Au3AgIn3Sb2 [I-4m2], biaxial ε∥ = -3%, (110) plane by DFT (PBEsol) -> density of states within about 0.2 eV of the Fermi level 0.286 states/eV per atom, mean in-plane stress, positive in tension -2.111 GPa
Ir3Si [I4/mcm], biaxial ε∥ = -1%, (110) plane by OFR2 (remark: doubtful: the average over energy may be far from the value at the Fermi level itself, and can even change the other way) -> density of states within about 0.2 eV of the Fermi level 0.578 states/eV per atom
Y3Sc3RhPbSi [P-6], biaxial ε∥ = -1.2%, (0001) plane by vdW-DF3-opt2 (remark: doubtful: the average over energy may be far from the value at the Fermi level itself, and can even change the other way) -> density of states within about 0.2 eV of the Fermi level 1.033 states/eV per atom
Nb6MoRu [I4/mmm] by DFT (LDA) -> density of states within about 0.2 eV of the Fermi level 0.649 states/eV per atom
Zn3Sb2 (trizinc diantimonide) [C2/m], biaxial ε∥ = +1.2%, (010) plane by DFT (LDA) (remark: doubtful: the average over energy may be far from the value at the Fermi level itself, and can even change the other way) -> density of states within about 0.2 eV of the Fermi level 0.029 states/eV per atom
Na2Cd2GeSn [P-6m2], constrained to the Na2Zn2GeSn lattice by DFT (PBEsol) -> density of states within about 0.2 eV of the Fermi level 0.301 states/eV per atom
Zr2MoSi2 [P4/mbm] by TPSS -> density of states within about 0.2 eV of the Fermi level 0.363 states/eV per atom
PtCu2 [P-3m1] by DFT (r2SCAN) -> density of states within about 0.2 eV of the Fermi level 0.341 states/eV per atom, mean Fermi velocity 8.654 10⁵ m/s
W2Mo2CrN5 [P3m1] by LDA (VWN) -> density of states within about 0.2 eV of the Fermi level 0.642 states/eV per atom
Ti2HfVN4 [R3m], biaxial ε∥ = +3%, (0001) plane by DFT (LDA) -> density of states within about 0.2 eV of the Fermi level 0.525 states/eV per atom
W3TaB4 [Amm2] by SCAN -> density of states within about 0.2 eV of the Fermi level 0.322 states/eV per atom
W2GaC [R3m], constrained to the Nb2GaC lattice by SOGGA11 -> density of states within about 0.2 eV of the Fermi level 0.668 states/eV per atom, mean Fermi velocity 4.618 10⁵ m/s
ScPd2Li [Fm-3m] by DFT (r2SCAN) -> density of states within about 0.2 eV of the Fermi level 0.471 states/eV per atom, mean Fermi velocity 5.656 10⁵ m/s
HfRhAgSn [F-43m], constrained to the TiRhAgSn lattice by LAK -> density of states within about 0.2 eV of the Fermi level 0.147 states/eV per atom
La2Sc4As2S [Cm], biaxial ε∥ = -1.6%, (001) plane by hybrid DFT (HSE06) -> density of states within about 0.2 eV of the Fermi level 0.601 states/eV per atom, energy relative to the unstrained cell 4.545 meV/atom, mean in-plane stress, positive in tension -1.849 GPa
TiPtTe4 [P2/m], 2 GPa by DFT (LDA) -> density of states within about 0.2 eV of the Fermi level 0.645 states/eV per atom
V4NiGaC2 [P-6m2] by DFT (PBEsol) -> density of states within about 0.2 eV of the Fermi level 0.635 states/eV per atom
Ti2MoC2 [P-6m2] by DFT (r2SCAN) -> density of states within about 0.2 eV of the Fermi level 0.415 states/eV per atom
SrCoCu4 [P-6m2] by GAM -> density of states within about 0.2 eV of the Fermi level 0.993 states/eV per atom, spin polarisation near the Fermi level -68.25 %, largest spin moment on one atom 1.591 μB
Nb2Co2In [P4/mbm], +1.5% strain applied along the [100] axis by DFT (r2SCAN) -> density of states within about 0.2 eV of the Fermi level 0.726 states/eV per atom, energy relative to the unstrained cell 1.710 meV/atom, uniaxial stress, positive in tension 2.503 GPa
Hf5Zn3 [P4/mmm], -2% biaxial strain in the (001) plane by OFR2 -> density of states within about 0.2 eV of the Fermi level 0.608 states/eV per atom
LaZn3Al [I4mm], +1.6% strain applied along the [110] axis by WC -> density of states within about 0.2 eV of the Fermi level 0.442 states/eV per atom, energy relative to the unstrained cell 1.757 meV/atom, uniaxial stress, positive in tension 1.675 GPa
Pd3CoPtNi5 [Pm], biaxial ε∥ = +1.5%, (001) plane by BEEF-vdW -> density of states within about 0.2 eV of the Fermi level 1.390 states/eV per atom, spin polarisation near the Fermi level -72.35 %, largest spin moment on one atom 1.902 μB
BaPtTeSe6 [P312] by WC -> density of states within about 0.2 eV of the Fermi level 0.444 states/eV per atom
Y2WMoSi2C [Cm], +2% strain applied along the [001] axis by SOGGA11 -> density of states within about 0.2 eV of the Fermi level 0.279 states/eV per atom, energy relative to the unstrained cell 3.210 meV/atom, uniaxial stress, positive in tension 3.025 GPa
TaMoIr6 [P-6m2] by OFR2 -> density of states within about 0.2 eV of the Fermi level 0.492 states/eV per atom
WAl4 [I4/m] by DFT (r2SCAN) -> density of states within about 0.2 eV of the Fermi level 0.468 states/eV per atom
Cu2Li2MoO4 [C2/m] by DFT (PBEsol) (remark: doubtful) -> density of states within about 0.2 eV of the Fermi level 0.327 states/eV per atom
HfTi2Cr2N5 [R3m], biaxial ε∥ = -1.2%, (10-10) plane by DFT (PBEsol) -> density of states within about 0.2 eV of the Fermi level 0.358 states/eV per atom, spin polarisation near the Fermi level -13.98 %, largest spin moment on one atom 1.905 μB, energy relative to the unstrained cell 4.559 meV/atom, mean in-plane stress, positive in tension -6.567 GPa
Ag2CuSiSe4 [I-42m] by optPBE-vdW -> density of states within about 0.2 eV of the Fermi level 0.687 states/eV per atom
Pd6AgAl2 [Fmmm] by HSE12 -> density of states within about 0.2 eV of the Fermi level 0.240 states/eV per atom
CuPbS3 [P21/m], on the lattice of CuGeS3 by MS0 (remark: doubtful: a control may not isolate what it is meant to, or may not be quite as described) -> density of states within about 0.2 eV of the Fermi level 0.274 states/eV per atom